r2SCAN run on NbNi₂Cu (Pmmn) finished: calculated band gap = 0.0 eV
r2SCAN+SOC run on BaMg₆Zn₄ (P6̄m2), neutral magnesium monovacancy (11-fold site), 33-atom cell, from the pure elements (remark: doubtful: it includes the strain energy of another functional's geometry) finished: formation energy = 1.4 eV
PBEsol run on HfTa₂C₂ (Immm) (remark: without LO-TO splitting) finished: highest zone-center phonon = 661 cm⁻¹
HSE06 run on Cu₂SiSSe₂ (Cmc2₁), substitutional indium impurity at the silicon site, 1 in 6 (remark: doubtful: it includes the strain energy of another functional's geometry) finished: substitution energy = 0.5 eV
PBEsol run on Sr₃Au₂In₇(100) surface (C2/m), 10.0 Å film finished: density of states within about 0.2 eV of the Fermi level = 0.523 states/eV per atom
LDA run on Heusler LiRhGa₂, substitutional iron impurity at the rhodium site, 1 in 8 finished: density of states within about 0.4 eV of the Fermi level = 0.399 states/eV per atom, spin polarisation near the Fermi level = -1.78 %, largest spin moment on one atom = 0.867 μB
HSE06 run on W4Se3Te5 (P3m1) finished: calculated widest gap near the Fermi level = 1.157 eV, calculated gap between filled and empty levels = 1.157 eV
HSE06 run on ScFeCo₂C (P4/mmm), substitutional nickel impurity at the cobalt site, 1 in 12 (remark: doubtful: it includes the strain energy of another functional's geometry) finished: substitution energy = -0.5 eV